MnGa [R-3m], at 300 K; r2SCAN (remark: metallic, and in good metals electrons carry most of the heat; the lattice part leaves out scattering by electrons, so may be too high); κph ∥ a: 1.5 W/mK; lattice contribution to the b-axis thermal conductivity: 1.5 W/mK; c-axis lattice thermal conductivity: 1.7 W/mK
Y2CuAuO4 [No. 187], T = 600 K; r2SCAN; κph: 4.7 W/mK; lattice contribution to thermal conductivity in the isotopically pure limit: 4.7 W/mK; κ_lat (grain size 100 nm): 3.4 W/mK; thermal diffusivity due to phonons: 1.9 mm²/s; ρc_v: 2.46 MJ/(m³ K); anharmonic linewidth/frequency (heat-capacity-weighted, %): 4.7